Calculated properties

Compound & Space group & System & Theory & Remark & Result \\
\hline
silicon carbodiimide nitride & Aea2 & interstitial Cl atom & DD-RSH-CAM & - & distance from the Cl atom to its nearest neighbour, N (charge +1) 1.74 Å; distance from the Cl atom to its nearest neighbour, N (charge 0) 2.40 Å; distance from the Cl atom to its nearest neighbour, C (charge -1) 1.89 Å \\
amorphous In-Ga-Zn oxide (In:Ga:Zn = 2:1:1) & - & H atom (neighbours In at 1.91 Å (which has 5 O), In at 2.14 Å (5 O), In at 2.41 Å (5 O); nearest O at 2.61 and 2.79 Å) at an O vacancy holding two H (charge 0; as two H on metals; the missing O was bonded to 3 In and 1 Zn; nearest metals In at 2.0 Å, In at 2.2 Å, In at 2.3 Å, Zn at 3.1 Å and Ga at 3.6 Å) & HSE06 on r2SCAN geometries & such values missed their lab check, which had only other elements; a learned potential made the glass & quadrupole coupling C_Q of ²H 0.027 MHz; field-gradient asymmetry η 0.78 \\
pentatitanium trisilicide & P6$_3$/mcm & Ta diffusing by the vacancy mechanism, replacing titanium, with a titanium-site vacancy as its partner & RPBE on r2SCAN geometries & not checked against measurements; activation energies built on it missed their lab check & migration barrier (along [001]) 2.88 eV; upper bound on the migration barrier (in all three dimensions) 3.63 eV; top of the highest hop in which the guest moves (above the lowest guest-vacancy pair) 2.07 eV \\
bare Ru(0001) & - & surface Ru atom (bonded to H and 9 Ru; level with the adsorbate-free surface's top heavy atom) beside the adsorbed product of the step SiMe3* → SiMe2* + Me* (earlier: SiMe3(NMe2) dissociates at its bond to NMe2), coverage 0.99 per nm² & PBEsol ΔSCF on r2SCAN+rVV10 geometries & its lab check passed, but had no case like this; the product may have lower forms & core-level Ru 3d5/2 binding energy (from the Fermi level, calibrated to one measured line) 279.64 eV; core-level Ru 3d5/2 binding-energy shift (relative to the substrate's own line) -0.35 eV \\
one Ni atom on free-standing graphene with a single C vacancy, at 2% biaxial tension & - & at the transition state for passing through & r2SCAN+rVV10 & - & distance from the sheet's mid-plane 0.00 Å; Bader charge of Ni 0.55 e; Hirshfeld moment of Ni 0.00 μB; net spin moment 0 μB; shortest Ni-C distance 1.72 Å; deformation energy of the sheet 0.85 eV \\
N_O in a-InGaZnO$_4$ & - & at the oxygen site bound to gallium at 1.89 and 1.89 Å and to indium at 2.20 Å before defect formation & r2SCAN & a learned potential made the glass; not checked against measurements, and a related check on crystals missed; one site in one model & transition level above valence band (+1/-1) 0.89 eV \\
amorphous indium gallium zinc oxide with an atomic ratio of In:Ga:Zn = 2:1:3 & - & O atom (neighbours Ga at 1.87 Å (which has 4 O), Zn at 1.91 Å (5 O), Zn at 2.15 Å (3 O), In at 2.37 Å (5 O); 3.12 Å from the defect) at an O vacancy holding one H (charge -1; as H on metal; the missing O was bonded to 2 In, 1 Ga and 1 Zn; nearest metals In at 2.1 Å, Zn at 2.1 Å, Ga at 2.1 Å, In at 2.2 Å and Zn at 3.3 Å) & r2SCAN ΔSCF & not checked against measurements; a learned potential made the glass; metals trap two of the electrons, and in HSE06 such forms are almost never as stable as charge +1; includes a lasting rearrangement of the glass; without the cell's charged background, about 0.2 eV higher per unit of positive charge & core-level O 1s binding-energy shift (relative to its element's mean in the defect-free film) 0.27 eV \\
amorphous Si3N4 with 4.3 NH2 and 4.3 NH per nm² & - & RuO4 adsorbed on a full inhibitor layer of methanesulfonic acid (bound by MeSO3H + NH2* → CH3SO3* + NH3; 3.4 per nm²), 1.16 nm² cell & r2SCAN+rVV10 & not checked against measurements; one patch of a glass that a learned potential made; the slab has a lower form & molecular adsorption energy (negative if bound) -0.63 eV \\
gaseous H2CS & - & name: thioformaldehyde & ωB97X-D3(BJ) & - & Hirshfeld charge on the C atom -0.05 e; Hirshfeld charge on the S atom -0.08 e; Hirshfeld charge on each H atom 0.07 e \\
amorphous In-Ga oxide (In:Ga = 2:1) & - & O atom (bonded to 2 In and 2 Ga; 2.75 Å from the defect) at interstitial H (charge +1; as a hydroxyl; nearest metals Ga at 2.4 Å, In at 2.4 Å, Ga at 2.6 Å, Ga at 2.6 Å and In at 2.8 Å) & r2SCAN & not checked against measurements; a learned potential made the glass; includes a lasting rearrangement of the glass; without the cell's charged background, about 0.2 eV higher per unit of positive charge; with the core hole its sign may differ & initial-state O 1s binding-energy shift (relative to its element's mean in the defect-free film) 0.08 eV; initial-state O 1s binding-energy shift (relative to the same atom without the defect) -0.33 eV \\
near-interface V_O at the 4H-SiC(11$\bar{2}$0)/SiO$_2$ interface & - & 4.7 Å from interface 2 in a-SiO$_2$, coordinated by 2 Si & HSE06 & one site in one model & net spin moment (charge state +1) 1 μB; shortest distance across the vacancy, Si-Si (charge state +1) 4.25 Å; largest Hirshfeld spin of one atom, on Si (charge state +1) 0.66 μB \\
amorphous indium gallium zinc oxide with an atomic ratio of In:Ga:Zn = 4:2:3 & - & Ga atom (neighbours O at 1.82, 1.91 and 1.95 Å; H at 1.57 Å; nearest metal Zn at 2.97 Å; 1.57 Å from the defect) at an O vacancy holding one H (charge -1; as H on metal; the missing O was bonded to 1 In, 1 Ga and 1 Zn; nearest metals Zn at 1.8 Å, In at 1.8 Å, In at 2.8 Å, In at 2.9 Å and Ga at 3.1 Å) & r2SCAN & not checked against measurements; a learned potential made the glass; metals trap two of the electrons, and in HSE06 such forms are almost never as stable as charge +1; without the cell's charged background, about 0.2 eV higher per unit of positive charge; with the core hole its sign may differ & initial-state Ga 1s binding-energy shift (relative to its element's mean in the defect-free film) 0.27 eV; initial-state Ga 1s binding-energy shift (relative to the same atom without the defect) 0.23 eV \\
reaction Ti(CH3NCH2)(N(CH3)2)2(Cp)* → Ti(N(CH3)2)2(Cp)* + CH3NCH2* on Al-terminated Al3Ti(110) & - & - & RPBE//rev-vdW-DF2 & this method puts whole depositions too far uphill & reaction energy (each species adsorbed separately) -0.95 eV \\
gaseous tricarbonyl(1,3-cyclohexadiene)ruthenium (Ru(chd)(CO)3) & - & C atom (bonded to 2 H and 2 C; one of 2 alike), in the isolated-molecule limit & r2SCAN on r2SCAN+rVV10 geometries & - & Bader charge of C (ground state) 0.06 e; Bader charge of C (with the core hole, counting its charge) -1.06 e \\
amorphous indium gallium zinc oxide with an atomic ratio of In:Ga:Zn = 1:2:1 & - & Zn atom (with a share of the trapped electrons; neighbours O at 1.98, 2.12 and 2.18 Å; nearest metal Zn at 2.47 Å; 3.6 Å from the defect) at interstitial H (charge -1; as a hydroxyl; nearest metals Ga at 2.5 Å, Ga at 2.6 Å, Ga at 2.6 Å, In at 2.7 Å and Ga at 3.4 Å) & LAK ΔSCF on r2SCAN geometries & not checked against measurements; a learned potential made the glass; metals trap two of the electrons, and in HSE06 such forms are almost never as stable as charge +1; includes a lasting rearrangement of the glass; without the cell's charged background, about 0.2 eV higher per unit of positive charge & core-level Zn 2p binding-energy shift (relative to its element's mean in the defect-free film) 0.12 eV \\
interstitial H in amorphous In-Ga-Zn-O with an In:Ga:Zn atomic ratio of 1:3:2 & - & 168-atom supercell, sample 3 & HSE06 (relaxed in HSE06) & a learned potential made the glass; not checked against measurements; the RPA puts such levels lower in energy & transition level below conduction band (+1/-1, between each charge's most stable site, counting only the hydride at -1) -0.82 eV; transition level below conduction band (+1/-1, between each charge's most stable site) -0.52 eV \\
clean TiN (100) facet & - & reaction MoOCl4 → MoOCl3* + Cl* at a full inhibitor layer of butylphosphonic acid (bound by BuPO3H2 → PC4H10O3* + ½ H2; 5.6 per nm²), less one molecule per cell,, A = 1.78 nm², P = 10 Pa & transition-state theory on r2SCAN+rVV10 & not checked against measurements; a product has no bond to the surface, and might desorb; each molecule is taken to wait as the bound ion; from a constrained structure, not a true saddle; its electronic state is in doubt; the adsorbed precursor is ionized, so this holds only at about one per cell; the product can fall back, so it assumes a further step that takes 1 s; with estimated vibrations & log10 of the net rate per site in s⁻¹, ignoring competing reactions (250 °C) 0.0; log10 of the net rate per site in s⁻¹, ignoring competing reactions (400 °C) -0.4; log10 of the net rate per site in s⁻¹, ignoring competing reactions (550 °C) -2.0 \\
a 3-layer stack of WSe2 in AbA BcB CaC stacking & - & sites lettered from the bottom, anions in capitals & rev-vdW-DF2 & not checked against measurements & calculated band gap 1.17 eV \\
an isolated pair of neutral Pd and Pt atoms & - & lowest electronic state found, spin-unrestricted & scalar-relativistic Hartree-Fock & unlike r2SCAN's & net number of unpaired spins (0.45 Å apart) 2; net number of unpaired spins (0.7 Å apart) 2; net number of unpaired spins (1.4 Å apart) 4; net number of unpaired spins (1.6 Å apart) 4 \\
wurtzite GaN with In on 8.33% of the cation sites & - & (0001) film at +1% biaxial strain, one quasi-random Ga44In4N48 cell, single domain & r2SCAN & the same calculation in r2SCAN+rVV10 missed its lab check & piezoelectric constant d33,f of a clamped film (along its normal) 2.52 pm/V \\
tantalum carbide & Fm$\bar{3}$m & Li in solid solution, rich limits from the elemental reference phases or the onset of spontaneous vacancy formation, neglecting secondary compound phases & optB86b-vdW on r2SCAN geometries & not checked against measurements & equilibrium activation energy of diffusion as an interstitial, from its most stable site (Ta-rich) 5.48 eV; equilibrium activation energy of diffusion as an interstitial, from its most stable site (C-rich) 6.08 eV \\
methylated amorphous SiO2 (a model of SiOCH), with 2.8 Si-CH3 and 1.4 OH per nm² & - & reaction [CHO2]* + Ru(tmm)(CO)3 → [CHO2]Ru(tmm)(CO)2* + CO (Ru(tmm)(CO)3 = tricarbonyl(trimethylenemethane)ruthenium) at a full inhibitor layer of HCOOH (bound by HCOOH + OH* → CHO2* + H2O; 1.4 per nm²), less one molecule per cell,, 1.45 nm² cell & rev-vdW-DF2//r2SCAN+rVV10 & not checked against measurements; from a constrained structure, not a true saddle; one patch of a glass that a learned potential made; the slab may have a lower form & transition-state energy (relative to the separated reactants) 1.45 eV; activation barrier (from the adsorbed state) 1.90 eV \\
gaseous (SiCl3)2O & - & name: hexachlorodisiloxane & ωB97X-D3(BJ) & - & zero-point energy 0.471 eV \\
reaction H2O* → OH* + H* on Si-terminated CoSi2(111) precovered with 5.4 SiCl per nm² & - & simulation cell of 1.12 nm² in the surface plane & r2SCAN+rVV10//rev-vdW-DF2 & not checked against measurements & reaction energy (each species adsorbed separately) -0.60 eV \\